crystal  space group  system  functional  result
GeSi5  Imm2  neutral Si-on-Ge antisite, 30-atom cell  GGA-PBEsol  mean outward relaxation of the nearest neighbours around the defect -0.039 Å; largest atomic shift in the host crystal 0.040 Å
1T-HfSe2  P-3m1  sheet, 3 layers  PBE+D3(BJ)  CBM depth below vacuum 5.06 eV